DFT results

Task: estimate the r2SCAN+rVV10 result for TiGeO₃ (space group R-3).
Answer: volume per atom 13.8 Å³/atom

Q: What does DFT (PBE) give for Ta₁₀V₂O₇ (space group Cmmm)?
A: The calculated density is 13.19 g/cm3, the energy relative to competing phases is 41 meV/atom, the cohesion energy is 7.44 eV/atom and the electronic density of states at the Fermi level N(EF) is 0.45 per eV per atom.

Task: estimate the r2SCAN+U result for Mn₂AsO₆ (space group P1).
Answer: maximum on-site magnetic moment 3.39 Bohr magnetons, spontaneous magnetization 0.00 T and lowest energy among non-FM spin configurations, referenced to FM -0.6 meV per magnetic atom

Task: estimate the r2SCAN+rVV10 result for TiMnIr₄Al₂ (space group P4/mmm).
Answer: ΔHf -0.92 eV/atom